DFT results

- V on W's site in amorphous W4N, mean over sites: r2SCAN meta-GGA (remark: a learned potential made the glass) Bader charge of V 0.91 e, Bader volume of V 10.4 Å³, magnetic moment of V 0 μB, distance from V to its nearest atom 2.28 Å